## Hg3AuO2 (space group Pmma, orthorhombic)
PBE+D3(BJ) results
energy of formation: -0.1 eV/atom

## titanium (space group P6/mmm, hexagonal), vanadium on a lattice site (11-fold site), substituted fraction x = 1/36
DFT-LDA results
density of states within about 0.4 eV of the Fermi level: 1.113 states/eV per atom

## wurtzite InN (space group P63mc), (10-10) surface, 6.1 Å film
HSE06 hybrid DFT results
ionization energy: 5.7 eV

## NiCoB (space group Ima2, orthorhombic), (010) facet, slab thickness = 4.9 Å
r2SCAN meta-GGA results
remark: doubtful
work function: 4.2 eV

## Hf4CN3 (space group Pm-3m, cubic)
DFT (PBE) results
energy of formation: -1.6 eV/atom

## Sc2CN (space group P4/mmm), (110) surface, 4.6 Å film
DFT (PBE) results
work function: 4.1 eV

## Sr2K5As3 (space group I4/mmm, tetragonal)
PET-OMat-S+D3(BJ) (machine-learned potential) results
bulk modulus: 20 GPa

## GeSi2O6 (space group C2), H substituting for O (site 2 of 3), 4.17% H
DFT (PBE) results
lattice constant a: 8.925 Å
lattice constant b: 5.008 Å
lattice constant c: 5.615 Å
mean distance from the doped site to its 2 nearest neighbours: 1.845 Å
change in volume per atom: 2.018 %

## B2NP (space group R3m, rhombohedral), (11-20) facet, slab thickness = 8.7 Å
DFT (PBE) results
electron affinity: 4.4 eV

## MgZnSiO4 (space group Imma), neutral Si vacancy, 28-atom cell
DFT (PBEsol) results
calculated widest gap near the Fermi level: 2.285 eV
calculated gap between filled and empty levels: 0.000 eV

## MoWTaS6 (space group Cm, monoclinic), neutral S vacancy (V_S) (site 4 of 6), calculated in a cell of 27 atoms
rev-vdW-DF2 results
mean outward shift of the defect site's first shell of neighbours: -0.014 Å
largest shift of a host atom: 0.079 Å

## 4H-germanium (space group P6_3/mmc, hexagonal), (0001) facet, slab thickness 13.3 Å, H-passivated
RPBE results
electron affinity: 4.3 eV

## Pb6SrBa (space group Fm-3m, cubic)
WC results
density of states within about 0.4 eV of the Fermi level: 0.453 states/eV per atom

## MoRu (space group P-6m2), neutral Ru vacancy, 36-atom cell, Mo-rich
DFT (PBE) results
defect formation energy: 2.9 eV

## ZnMgCl4 (space group P2/m, monoclinic)
PBEsol+D3(BJ) results
mean electron mass: 0.53 m_e

## In2Ga3N5 (space group Cm), neutral N vacancy (site 3 of 5), 30-atom cell, from the pure elements
DFT (PBEsol) results
remark: doubtful: it relaxed to a cell whose proportions differ from the given one's by over 8%
defect formation energy: 1.2 eV